Simulation summary

crystal	space group	theory	remark	magnetization M [μ_B/atom]
eta-Ti$_4$Ni$_2$O	-	DFT (r2SCAN)	-	0.4
Hf3NbN	Pm-3m	DFT (r2SCAN)	-	0.0
Zn$_2$SiO$_4$	Fd-3m, No. 227	DFT (r2SCAN)	-	0.0
ScTi3V4W4B8C4	Pmm2	DFT (r2SCAN)	-	0.0
manganese iron boride (Mn$_2$FeB$_2$)	Pmmn, No. 59	DFT (r2SCAN)	-	1.3
zirconium molybdenum boride (Zr$_{18}$Mo$_8$B$_3$)	C2/m, No. 12	DFT (r2SCAN)	-	0.0
Ti9C4	P31m	DFT (r2SCAN)	the magnetic order is undecided	0.0
V$_2$Be intermetallic	I4/mcm, No. 140	DFT (r2SCAN)	-	0.0
lithium rhenium oxide (Li$_4$Re$_2$O$_9$)	P-3c1, No. 165	DFT (r2SCAN)	-	0.0
WC-type HfN	-	DFT (r2SCAN)	-	0.0
Ta3Mo2B2	Cmmm	DFT (r2SCAN)	-	0.0
La$_2$Y$_2$O$_5$(O$_2$)	C2/m, No. 12	DFT (r2SCAN)	-	0.0
Sc$_5$Co$_2$Bi intermetallic	P4/mmm, No. 123	DFT (r2SCAN)	-	0.4
NaY$_{13}$Mg$_4$Zr$_2$Re$_2$Rh$_{18}$	P4/mmm, No. 123	DFT (r2SCAN)	the magnetic order is undecided	0.0
Zr2Si	I4/mcm	DFT (r2SCAN)	-	0.0
zirconium telluride (Zr$_5$Te$_4$)	I4/m, No. 87	DFT (r2SCAN)	-	0.0
In4GaN5	P21	DFT (r2SCAN)	-	0.0
Al28Ti3O45	P321	DFT (r2SCAN)	-	0.0
V$_3$CAs	Cmcm, No. 63	DFT (r2SCAN)	-	0.0
CaSc$_6$Bi$_3$ intermetallic	P4mm, No. 99	DFT (r2SCAN)	-	0.2
LaRuSi	P4/nmm	DFT (r2SCAN)	-	0.0
Hg$_7$CdInGa$_{15}$O$_{32}$	R3m, No. 160	r2SCAN+rVV10	-	0.0
lanthanum aluminum oxide (LaAl$_{12}$O$_{19}$)	P6$_3$/mmc, No. 194	DFT (r2SCAN)	-	0.0
Na3CuTa4O12	Pm	DFT (r2SCAN)	-	0.0